Q: What does HSE06-D3//r2SCAN+rVV10 give for SiH₂ adsorbed on Cl-terminated Si(100)-(2×1) with one Cl per dimer atom (coverage 0.85 per nm², reacted: SiH2Cl (with Cl from the surface, on Si)) (remark: not checked against measurements; other products may be lower)?
A: The energy of reactive adsorption from the gas phase, negative for exothermic adsorption is -2.99 eV.

Task: estimate the ωB97M-V//r2SCAN+rVV10 result for Hf(NEtMe)4 adsorbed on α-cristobalite SiO2(101) with 4.9 single silanols per nm² (coverage 0.61 per nm², reacted: HfC12H34N4 (with H2 from the surface, on O)) (remark: the same calculation in r2SCAN+rVV10 missed its lab check; other products may be lower).
Answer: energy of reactive adsorption from the gas phase, negative for exothermic adsorption -3.01 eV